Q: What does r²SCAN+U give for trigonal Ni₂PdF₆ (No. 162)?
A: The net spin moment is 0.22 μ_B/atom.

Task: estimate the r²SCAN with spin–orbit coupling result for C7H7N3O6 (P-1).
Answer: spin-splitting energy ΔE (VB) 0.00 meV, k-linear spin-splitting coefficient of the valence band 0.00 eV Å, magnitude of the conduction-band spin splitting 0.00 meV and spin-splitting coefficient α for conduction electrons 0.00 eV Å

Task: estimate the r2SCAN result for tetragonal BaPdIn₂Sn (No. 107).
Answer: interband contribution to ε2 at 3 eV 11 and interband contribution to ε2 at 5 eV 5.7

Q: What does HSE06 give for monoclinic Ca₃Pu₂MoN₆ (No. 12)?
A: The calculated E_gap is 0.79 eV.

Task: estimate the r2SCAN result for tetragonal Ti₄WRh₃ (No. 123).
Answer: distance between the nearest titanium and rhodium atoms 2.64 Å and distance between the nearest titanium and tungsten atoms 2.69 Å

Q: What does r²SCAN+rVV10 give for tetragonal Ag₂CdSiSe₄ (No. 121)?
A: The Vzz(Se) is 24.0 ×10²¹ V/m² and the ηQ(Se) is 0.51.

Task: estimate the r2SCAN result for rhombohedral Ta₂CrCo₃ (No. 166).
Answer: Cr NQCC (absolute value) 6.73 MHz, position of the highest-frequency peak in the chromium NQR spectrum 3.36 MHz, Vzz(Co) -5.22 ×10²¹ V/m², ηQ(Co) 0.08, Co NQCC (absolute value) 53.0 MHz and position of the highest-frequency peak in the cobalt NQR spectrum 11.3 MHz

Task: estimate the r²SCAN shifted to the HSE06 gap with spin–orbit coupling result for vacancy-ordered double perovskite Rb₂TeI₆ (No. 128).
Answer: refractive index extrapolated to infinite wavelength 2.55, high-frequency dielectric constant 6.52, real refractive index (589 nm) 3.62, Δn (long-wavelength limit) 0.073, double refraction for 589 nm light 0.313 and direct absorption onset at α = 1 μm⁻¹ 2.03 eV

Q: What does r2SCAN give for tetragonal ScMg₂Pt₉ (No. 123)?
A: The wavelength of the dip in reflectivity is 610 nm and the minimum reflectance of the dip is 54 %.

Q: What does r²SCAN+U give for trigonal NiPt₂O₆ (No. 162) (remark: metallic, and in good metals electrons carry most of the heat)?
A: The ratio of bulk modulus to shear modulus is 2.30, the longitudinal sound velocity vL is 5.29 km s⁻¹, the transverse elastic wave velocity vt is 2.78 km s⁻¹, the Debye-averaged speed of sound is 3.10 km s⁻¹, the Debye temp. is 420 K and the theoretical minimum κL is 1.2 W/(m·K).

Task: estimate the r2SCAN result for rhombohedral CaAg₄Sb₂ (No. 166).
Answer: N(EF) with SOC 0.13 per eV per atom

Task: estimate the r²SCAN shifted to the HSE06 gap result for rhombohedral NaIrF₆ (No. 148).
Answer: ordinary refractive index at 589 nm 1.13 and refractive index along the c axis at 589 nm 1.27